| crystal | space group | system | method | remark | result |
|---|---|---|---|---|---|
| TiCu3S4 | I-42m | - | vdW-DF3-opt2 | - | calculated band-gap energy 0.00 eV |
| CaZrGeO5 | P-1 | - | r2SCAN | - | unit cell dimension a 5.578 Å; cell parameter along the b axis 5.791 Å; cell parameter along the c axis 7.469 Å; D$_{calc}$ 4.432 g/cm^3; mean nearest-neighbour (NN) spacing 1.886 Å; mean Ge–neighbor distance (4 nearest neighbors) 1.757 Å |
| SrSiO$_3$ | No. 19 | - | HSE06 | - | calculated minimum vertical band gap 6.609 eV |
| Al5NAs3Sb | Cm | - | HSE06 | - | calculated band-gap energy 0.00 eV |
| Ag2AlInSeS3 | P1 | - | LDA | - | effective mass of electrons 0.13 m_0 |
| Ga$_4$AlAs$_3$Sb$_2$ | No. 160 | +1.2% equibiaxial strain in (10$\bar{1}$0) | PET-OMAD-S+D3(BJ) (machine-learned potential) | without LO-TO splitting | highest Γ-point phonon frequency 358 cm^-1 |
| Te$_2$AsPSe | No. 12 | - | LDA | - | polycrystalline shear modulus in the Voigt-Reuss-Hill approximation 26.95 GPa; Hill-averaged Young's modulus 66.82 GPa; highest Γ-point phonon frequency of the simulation cell 292.7 cm^-1; ν (Hill average) 0.240 |
| YScCu$_2$O$_2$Te$_2$ | No. 99 | - | SevenNet-0+D3(BJ) (machine-learned potential) | - | elastic stiffness c44 21.26 GPa; ν (Hill average) 0.345; longitudinal sound speed in the polycrystalline material 4.254 km s⁻¹; shear sound speed (polycrystalline) 2.069 km s⁻¹; Debye temperature from elastic constants 267.5 K |
| MgTiF$_6$ | No. 225 | - | r2SCAN | - | cell volume per atom 14.1 Å³/atom |
| BaAg$_2$SiS$_3$Se | No. 1 | - | HSE06 | doubtful | cell volume per atom 24.1 Å³/atom |
| V$_2$CIn | No. 194 | - | LDA | doubtful: it includes the strain energy of another functional's geometry | ΔH$_f$ -0.44 eV/atom |
| KRbLi$_2$Cd$_2$O$_4$ | No. 8 | - | PBEsol | doubtful | static k value 11.1 |